Simulation summary

DFT (r2SCAN) run on NbAu4(0001) slab (space group R-3m, no. 166), 11.9 Å thick layer finished: density of states within about 0.2 eV of the Fermi level = 0.469 states/eV per atom
rev-vdW-DF2 run on Ti2Ru3Ga (space group P-3m1), (10-10) surface, 7.4 Å film finished: density of states within about 0.2 eV of the Fermi level = 0.601 states/eV per atom
rVV10 run on Sb3Se4 (space group R-3m), sheet, 2 layers finished: density of states within about 0.2 eV of the Fermi level = 0.402 states/eV per atom
v2-sregTM run on Ca2Cu3(11-20) slab (space group P-3m1, no. 164), 8.2 Å thick layer finished: density of states within about 0.2 eV of the Fermi level = 0.582 states/eV per atom
r2SCAN+rVV10 run on V2AuS4 (space group Imm2) finished: density of states within about 0.2 eV of the Fermi level = 0.685 states/eV per atom
optB88-vdW run on ZrAuGa (space group P-6m2), (11-20) surface, 6.5 Å film finished: density of states within about 0.2 eV of the Fermi level = 0.844 states/eV per atom
r2SCAN+D3(BJ) run on IrGe (space group Pnma) finished: density of states within about 0.2 eV of the Fermi level = 0.528 states/eV per atom
r2SCAN+SOC run on Y2SiSe (space group I41/amd), (101) surface, 10.3 Å film finished: density of states within about 0.2 eV of the Fermi level = 0.101 states/eV per atom
HSEsol run on Pt4Ni5(100) slab (space group I4/mmm, no. 139), 15.6 Å thick layer (remark: doubtful: the cells may be in different spin or electronic states, so their differences needn't come from the stated change) finished: density of states within about 0.2 eV of the Fermi level = 0.248 states/eV per atom, spin polarisation near the Fermi level = -9.11 %, largest spin moment on one atom = 1.297 μB
DFT (PBEsol) run on Cr8Ru5, thin film exposing the (10-11) face, approximately 8 Å thick finished: density of states within about 0.2 eV of the Fermi level = 1.220 states/eV per atom
r2SCAN+SOC run on La2ZnSi(010) slab (space group P21/m, no. 11), 10.3 Å thick layer finished: density of states within about 0.2 eV of the Fermi level = 0.887 states/eV per atom
DFT (PBEsol) run on La5Au (space group P4/mmm, no. 123) finished: density of states within about 0.2 eV of the Fermi level = 1.349 states/eV per atom, shear modulus (Hill average) = 19.02 GPa, Young's modulus (Hill average) = 48.07 GPa, elastic constant C11 = 64.55 GPa, elastic constant C12 = 17.85 GPa, elastic constant C13 = 25.15 GPa
DFT (PBEsol) run on Sc3SiTe2(010) slab (space group C2/m, no. 12), 12.0 Å thick layer finished: density of states within about 0.2 eV of the Fermi level = 0.607 states/eV per atom
vdW-DF2 run on Pt5NiGeSi2(100) slab (space group I-4m2, no. 119), 5.8 Å thick layer (remark: doubtful: the cell's symmetry or starting geometry may have kept it from a lower structure) finished: density of states within about 0.2 eV of the Fermi level = 0.411 states/eV per atom
r2SCAN+D3(BJ) run on Y2CuSe(100) slab (space group Cmcm, no. 63), 11.6 Å thick layer finished: density of states within about 0.2 eV of the Fermi level = 0.684 states/eV per atom
DFT (PBEsol) run on MgIn2Ga(110) slab (space group I-4m2, no. 119), 6.6 Å thick layer finished: density of states within about 0.2 eV of the Fermi level = 0.482 states/eV per atom
rev-vdW-DF2 run on HgSnBi2 (space group R-3m), (11-20) surface, 8.8 Å film finished: density of states within about 0.2 eV of the Fermi level = 0.690 states/eV per atom
BEEF-vdW run on Hf2CuZn6 (space group P-3m1), (0001) surface, 11.1 Å film finished: density of states within about 0.2 eV of the Fermi level = 0.867 states/eV per atom
MS1 run on Ni2CuAl4(010) slab (space group Amm2, no. 38), 6.9 Å thick layer finished: density of states within about 0.2 eV of the Fermi level = 0.451 states/eV per atom
DFT (r2SCAN) run on TiIr, thin film exposing the (010) face, ~8 Å slab cut parallel to {110} of the tetragonal parent structure, with Pt occupying the outermost Ir sites finished: density of states within about 0.2 eV of the Fermi level = 1.132 states/eV per atom
MS-B86bl run on TiW3(010) slab (space group Immm, no. 71), 4.4 Å thick layer finished: density of states within about 0.2 eV of the Fermi level = 1.188 states/eV per atom
hybrid DFT (HSE06) run on Y2Sc3 (space group I4/mmm), (110) surface, 4.8 Å film finished: density of states within about 0.2 eV of the Fermi level = 1.443 states/eV per atom
DFT (r2SCAN) run on CuTiGe (space group Pnma), (010) surface, 5.7 Å film finished: density of states within about 0.2 eV of the Fermi level = 0.736 states/eV per atom
HISS run on Ag6Al (space group R-3) finished: density of states within about 0.2 eV of the Fermi level = 0.249 states/eV per atom
DFT (r2SCAN) run on VMoN(100) slab (space group P4/nmm, no. 129), 7.2 Å thick layer (remark: doubtful) finished: density of states within about 0.2 eV of the Fermi level = 0.588 states/eV per atom, spin polarisation near the Fermi level = 16.04 %, largest spin moment on one atom = 1.556 μB
hybrid DFT (HSE06) run on Zr5AlPb2(101) slab (space group I4/mcm, no. 140), 12.3 Å thick layer finished: density of states within about 0.2 eV of the Fermi level = 0.701 states/eV per atom
DFT (r2SCAN) run on Ti3VCN3(11-20) slab (space group R3m, no. 160), 5.9 Å thick layer finished: density of states within about 0.2 eV of the Fermi level = 0.556 states/eV per atom
DFT (LDA) run on L12 Fe3Ni(111) slab, 4.0 Å thick layer finished: density of states within about 0.2 eV of the Fermi level = 1.091 states/eV per atom, spin polarisation near the Fermi level = -75.69 %, largest spin moment on one atom = 2.791 μB
DFT (PBEsol) run on Cr2As(001) slab (space group P4/nmm, no. 129), 6.2 Å thick layer (remark: doubtful) finished: density of states within about 0.2 eV of the Fermi level = 0.827 states/eV per atom, spin polarisation near the Fermi level = 48.63 %, largest spin moment on one atom = 1.670 μB
r2SCAN+rVV10 run on Zr2Ni2Ag (space group P4/mbm) finished: density of states within about 0.2 eV of the Fermi level = 0.715 states/eV per atom
r2SCAN+SOC run on Pt4CuSn (space group C2/m, no. 12) finished: density of states within about 0.2 eV of the Fermi level = 0.491 states/eV per atom
hybrid DFT (HSE06) run on MoNi2Cu(110) slab (space group P4/mmm, no. 123), 3.7 Å thick layer finished: density of states within about 0.2 eV of the Fermi level = 0.649 states/eV per atom